| formula | case | functional | remark | stable charge across the gap of monolayer WSe2 [e] |
|---|---|---|---|---|
| •O=Hf2 center near the interface of a-HfO₂ with single-layer WSe₂ | 1.0 Å from interface 2 on the amorphous HfO₂ side | r2SCAN+rVV10 | one site in one model; shallow levels aren't counted; a metastable neutral radical may be missing | -1 |